Computed values

scalar-relativistic ωB97M-V run on pair of neutral V and Xe atoms in vacuum, most stable electronic state found within the spin-unrestricted approach (remark: unlike r2SCAN's) finished: net number of unpaired spins (1.6 Å apart) = 3, net number of unpaired spins (1.8 Å apart) = 3, net number of unpaired spins (2 Å apart) = 3, net number of unpaired spins (2.2 Å apart) = 3, net number of unpaired spins (2.4 Å apart) = 3, net number of unpaired spins (2.6 Å apart) = 3
RPBE ΔSCF on r2SCAN+rVV10 geometries run on bare NiSi(010), in the setting Pnma, whose b is the shortest axis, C atom (bonded to 3 H and N; one of 2 alike) of intact adsorbed HNMe2, coverage 0.89 per nm² (remark: not checked against measurements; the thin slab distorts; the surface is metastable, as it has a lower form) finished: core-level C 1s binding-energy shift (relative to C bonded to 3 H and N in gaseous HNMe2, after adding the adsorbate-free surface's work function) = -0.51 eV